{"compound": "NiBF5", "space_group": "C2/c, No. 15", "method": "r2SCAN+U", "highest magnetic moment on any atom [μB]": 1.74, "magnetization [T]": 0.00, "lowest energy among non-FM spin configurations, referenced to FM [meV per magnetic atom]": -11}
{"compound": "Mn4Y3LaSi4", "space_group": "P4mm, No. 99", "method": "r2SCAN", "highest magnetic moment on any atom [μB]": 3.61, "magnetization [T]": 0.00, "absolute DOS spin polarization at EF [%]": 0.00, "lowest energy among non-FM spin configurations, referenced to FM [meV per magnetic atom]": -188}
{"compound": "Sc6In2N", "space_group": "Fm-3m", "method": "r2SCAN", "remark": "the magnetic order is undecided", "highest magnetic moment on any atom [μB]": 0.16, "magnetization [T]": 0.14, "absolute DOS spin polarization at EF [%]": 34, "lowest energy among non-FM spin configurations, referenced to FM [meV per magnetic atom]": 3}
{"compound": "Ga3Fe5", "space_group": "Cmmm, No. 65", "method": "r2SCAN", "highest magnetic moment on any atom [μB]": 2.78, "magnetization [T]": 1.50, "absolute DOS spin polarization at EF [%]": 12, "lowest energy among non-FM spin configurations, referenced to FM [meV per magnetic atom]": 73}
{"compound": "IrFeO4", "space_group": "I41md, No. 109", "method": "r2SCANh", "highest magnetic moment on any atom [μB]": 3.89, "magnetization [T]": 0.00}
{"compound": "Sr2Cu2NpS5", "space_group": "C2/m", "method": "r2SCAN", "remark": "the magnetic order is undecided", "highest magnetic moment on any atom [μB]": 3.00, "magnetization [T]": 0.00, "lowest energy among non-FM spin configurations, referenced to FM [meV per magnetic atom]": -1}
{"compound": "CoMoSi", "space_group": "Pnma, No. 62", "method": "r2SCAN", "highest magnetic moment on any atom [μB]": 0.66, "magnetization [T]": 0.28, "absolute DOS spin polarization at EF [%]": 34, "lowest energy among non-FM spin configurations, referenced to FM [meV per magnetic atom]": 7}
{"compound": "GaMnCuSe3", "space_group": "Cm, No. 8", "method": "r2SCAN", "highest magnetic moment on any atom [μB]": 4.23, "magnetization [T]": 0.00, "lowest energy among non-FM spin configurations, referenced to FM [meV per magnetic atom]": -48}